First-principles data

formula & symmetry & theory & volume per atom [A^3/atom] \\
\hline
monoclinic InGaAl₄Se₆ & Cm & r2SCAN+D3(BJ) & 25.9 \\